DFT results

GaSn6Ge8C3 in P1, pair in the middle configuration | DFT-r2SCAN | shortest distance between the two Ga atoms: 3.715 Å
In3Ru in P42/mnm | vdW-DF2 (remark: doubtful: it includes the strain energy of another functional's geometry) | formation energy: 0.09 eV/atom
Ga2SeS, isolated sheet | HISS | electron affinity: 3.44 eV
GaNiPtSc in P63mc | r2SCAN+rVV10 (remark: doubtful: it includes the strain energy of another functional's geometry) | formation energy: -0.86 eV/atom